A neutral N vacancy (V_N) (next to 4 Ga) in orthorhombic ordered Ga0.75Al0.25N (space group Amm2) (supercell of 32 atoms) was studied in DFT (PBEsol), where its avg. 1NN radial relaxation around the defect (+ outward, − inward) equals -0.074 Å and its maximum host-atom displacement Δr_max equals 0.088 Å.

monoclinic ordered Sn0.25Si0.25Ge0.5 (1 0 0) (space group C2/m) (13.7 Å slab, dangling bonds saturated with H) was studied in DFT (PBE), where its electron affinity (EA) equals 4.25 eV.

The (001) surface of NiB (space group Cmcm) (7.5 Å film) was studied in MACE-MPA-0 (machine-learned potential), where its specific surface energy equals 2.82 J/m^2.

A substitutional Cr impurity at the Ge site (Cr_Ge) (4-fold site) in rhombohedral ordered Sn1.5Ge1.5N4 (space group R-3m) (on 1 of 6 sublattice sites) was studied in r2SCAN meta-GGA (remark: doubtful), where its total magnetic moment per cell equals 2 μ_B.

trigonal InBP2 (11-20) (space group P3m1) (5.5 Å thick) was studied in MACE-MPA-0 (machine-learned potential), where its specific surface energy equals 0.02 J/m^2.

Experiment gives TaPbS2 (P63/mmc) a = 3.3 Å (hexagonal). Within r2SCAN meta-GGA, hexagonal TaPbS2 (space group P63/mmc) is found to have a length of lattice vector a of 3.362 Å and a cell parameter along the c axis of 17.87 Å.

Measurements on CeO2 (Fm-3m) find an electron affinity of 4 eV (from conduction band minimum versus vacuum). Within DFT (PBEsol), the (1 1 1) surface of ceria (ceric oxide) (space group Fm-3m) (9.3 Å thick) is found to have an electron affinity (EA) of 4.39 eV.

Within DFT (PBEsol), the (100) surface of Ti2GeSi3 (space group C2) (6.3 Å film) is found to have a work function of 4.28 eV.

Within r2SCAN meta-GGA, a sheet of InTe is found to have an electron affinity (EA) of 3.87 eV.

Within rVV10, Ga4Te2SeS (space group Cm) is found to have a mean atomic volume of 27.9 Å^3/atom.

Within SevenNet-0 (machine-learned potential), orthorhombic PdNiSi2 (1 0 0) (space group Pmn21) (6.8 Å thick) is found to have a specific surface energy of 0.99 J/m^2.

Within r²SCAN+rVV10+SOC, tetragonal LaCo2Ge2 (1 0 0) (space group I4/mmm) (8.0 Å thick) is found to have a work function of 4.14 eV.